Simulation summary

[r²SCAN on HSE06 geometries] beta-gallium oxide, Mg_{Ga}-S_{O} complex, charge 0, spin 1/2, on the O site with 3 Ga at a mean 1.91 Å and the Ga site with 6 O at a mean 2.00 Å, about C1 symmetry, nucleus: Mg with 5 O at 1.97 to 2.14 Å and 1 S at 2.55 Å, part of the defect, 2.55 Å from the atom with the most spin (remark: this charge is never the stable one): ²⁵Mg NQCC = 6.69 MHz, Voronoi spin population of the atom = 0.034 electrons
[HSE06 on r²SCAN geometries] amorphous In-Zn-O with In:Zn = 1:3, Zn atom (bonded to 4 O; 3.66 Å from the defect) at an O vacancy (charge +2; the missing O was bonded to 1 In and 3 Zn; nearest metals Zn at 2.3 Å, Zn at 2.3 Å, Zn at 2.5 Å, In at 2.5 Å and Zn at 3.1 Å) (remark: such values missed their lab check; a learned potential made the glass; includes a lasting rearrangement of the glass): ⁶⁷Zn C_Q = 22.7 MHz
[r²SCAN+rVV10//rev-vdW-DF2] the reaction CH3CHCH2* → CH2CHCH2* + H* on Al-terminated Ni2Al3(10-11) (remark: the same calculation in rev-vdW-DF2 missed its lab check): barrier height from the adsorbed reactant to the transition state = 1.07 eV, saddle-point energy with respect to the gaseous reactant = -0.59 eV
[ωB97X-D3(BJ)] gaseous Rh((CH3)3CNH)(PF3)2: dipole moment μ = 2.09 D
[DFT-HSE06] interstitial H near the interface of HfO2 on GaN(0001), 1.2 Å into the GaN from interface 1, the Ga face, (0001), of GaN against HfO2, bonded to 1 N at charge +1, bonded to 1 Ga + 1 Hf at charge -1 (remark: one site in one model; a metastable level; includes a wider rearrangement of the stack; the H stays a proton, with its electrons on the stack's own atoms; its depth differs with its charge; this method missed its lab check; includes rebonding): vertical CTL from q = 0 to q = -1 with respect to the GaN VBM = 4.07 eV, reorganisation energy released in charge state -1 after vertical charge transition from 0 = 2.83 eV, mass-weighted distortion ΔQ (0/-1) = 19.6 amu^½ Å
[RPBE ΔSCF on r²SCAN+rVV10 geometries] clean TiN(100), C atom (bonded to H, 2 C and Ru; one of 4 alike) of intact adsorbed tricarbonyl(1,3-cyclohexadiene)ruthenium, 0.86 nm⁻² coverage (remark: not checked against measurements; the hole is probably overscreened in this small cell; a charge-transfer final state, so the main line may lie higher): core-level C 1s binding-energy shift (relative to C bonded to H, 2 C and Ru in gaseous Ru(chd)(CO)3, a mean over 4 such atoms, after adding the adsorbate-free surface's work function) = -3.10 eV
[DFT-HSE06] rutile titanium dioxide (No. 136), point defect W_{Ti}, charge 0, spin 1, about Cs symmetry, nucleus: O with 2 Ti at 1.95 to 2.00 Å and 1 W at 1.99 Å, 4.6 Å from the atom with the most spin, mean of 2 alike (remark: the sign means little, as η is near 1): eQV_zz/h at the ¹⁷O nucleus = 1.89 MHz, nuclear quadrupole coupling asymmetry η = 0.96
[r²SCAN+rVV10] amorphous Al2O3 with 7.2 OH/nm², reaction O-H* + Si2Cl6 → O-Si(SiCl3)Cl2* + HCl (first ligand exchange; SiCl3 = trichlorosilyl), surface cell area 1.11 nm² (remark: this method missed its lab check on barriers; a higher saddle may lie on the way; one patch of a glass that a learned potential made; other bonds change too): E_a from the adsorbed state = 0.18 eV, transition-state energy relative to the separated reactants = -1.17 eV, reverse reaction barrier relative to the adsorbed product state = 0.55 eV, effective energy barrier including the desorption step (largest climb from any state to any later state) = 0.45 eV
[r²SCAN-D4//ωB97X-D3(BJ)] protolytic elimination of HCl from Ti(CH3O)Cl3 + CH3OH to form Ti(CH3O)2Cl2 in the gas phase (remark: the same calculation in ωB97M-V missed its lab check on transition metals' reaction enthalpies): ΔH of reaction at 298 K = 0.0 kJ/mol
[DFT-r2SCAN] zincblende GeSi, Va_{Ge}-O_{i} complex, an ordered alloy, charge 0, C2v symmetry, atom: the defect's O, with 2 Si as neighbours: ω_E (stiffest axis, all other atoms clamped) = 755 cm-1, Einstein wavenumber along the intermediate principal axis (all other atoms fixed) = 287 cm-1, single-atom vibrational frequency in the softest direction with all other atoms frozen = 213 cm-1
[rev-vdW-DF2] RuOF4* → RuOF3* + F* on Ru(0001) already carrying 11.8 × 10¹⁴ Si adatoms/cm², 1.02 nm² surface supercell (remark: this method missed its lab check on clean surfaces' barriers; the layer has a lower arrangement that the search missed; the surface itself rearranges; further bonds break past the saddle): saddle-point energy with respect to the gaseous reactant = -6.89 eV, ΔE_TS relative to the clean surface (gas-phase reference for both) = -2.53 eV
[LAK on r²SCAN geometries] amorphous oxide with a metal composition of In:Ga:Zn = 1:2:1, Zn atom (bonded to 4 O; 3.46 Å from the defect) at an O vacancy holding one H (charge +1; as H on metal; the missing O was bonded to 1 In, 1 Ga and 1 Zn; nearest metals Ga at 1.8 Å, Zn at 2.3 Å, In at 2.6 Å, Ga at 3.2 Å and Zn at 3.3 Å) (remark: such values missed their lab check; a learned potential made the glass; the sign means little, as η is near 1): ⁶⁷Zn C_Q = -19.7 MHz